DFT results

Formula & Space group & System & Functional & Remark & Result \\
\hline
BaZnGa & Pnma & - & GAM & - & DOS near E$_F$ (about ±0.4 eV) 0.668 states/eV per atom \\
Sc5SiS4 & I4/m & (110) surface, 17.5 Å film & MS-B86bl & - & DOS near E$_F$ (about ±0.2 eV) 0.433 states/eV per atom \\
(101) Co$_2$TlSe$_2$ surface & I4/mmm & 3.6 Å film & PBEsol+SOC & doubtful & maximum local spin moment 0.513 Bohr magnetons \\
K$_2$PbSSe & P-1 & - & HSE12s & - & calculated largest gap near E$_F$ 1.689 eV; calculated E$_{gap}$ (HOMO-LUMO) 1.689 eV \\